Simulation summary

SiO$_2$(101) (α-cristobalite, single SiOH: 4.9 nm⁻²), O atom (in C4H12NO3Si; bonded to O and C; accepting an H bond from O) of the adsorbed product of the step O-SiH2(NEt2)* + O3 → O-SiH2(NEtCHMe-OOOH)* (earlier: SiH2(NEt2)2 binds at O-H and loses NEt2 as HNEt2), coverage = 0.61/nm2
functional: r2SCAN ΔSCF on r2SCAN+rVV10 geometries
remark: its lab check passed, but had no case like this; the product may have lower forms; less sure, as electrons probably drifted into a level that the hole pulls down
core-level O 1s binding energy (from the vacuum level of the adsorbate-free surface, calibrated to one measured line): 539.04 eV
core-level O 1s binding-energy shift (relative to the substrate's own line): 1.06 eV
final-state (screening) part of the O 1s shift (relative to the substrate's own line): -0.79 eV

hydroxyl-covered monoclinic HfO$_2$($\bar{1}$11) with OH densities of 2.3 nm⁻² (terminal) and 2.3 nm⁻² (bridging), O atom (bonded to C, and to Hf of the surface) of intact adsorbed RuCpEt(CO)2, coverage = 0.76/nm2
functional: PBEsol ΔSCF on r2SCAN+rVV10 geometries
remark: its lab check passed, but had no case like this
core-level O 1s binding energy (from the vacuum level of the adsorbate-free surface, calibrated to one measured line): 538.67 eV
core-level O 1s binding-energy shift (relative to the substrate's own line): 3.32 eV

bare amorphous Al2O3, surface O atom (bonded to 2 Al, and to Ti of the adsorbate; 0.2 Å above the adsorbate-free surface's top heavy atom) beside intact adsorbed TiCl4, coverage 0.90 per nm²
functional: HSE06 ΔSCF on r2SCAN+rVV10 geometries
remark: its lab check passed, but had no case like this; one small patch, and a learned potential made the glass; at best metastable, as a reacted form is lower
core-level O 1s binding energy (from the vacuum level of the adsorbate-free surface, calibrated to one measured line): 536.84 eV
core-level O 1s binding-energy shift (relative to the substrate's own line): 0.02 eV